ωB97X-D3(BJ) predicts that gaseous TaCl4(OH)⁻ (doublet, anion of: tetrachloro(hydroxo)tantalum) has a zero-point vibrational energy of 0.488 eV, a lowest normal-mode frequency (harmonic) of 68 cm^-1 and a max. harmonic vib. freq. of 3882 cm^-1.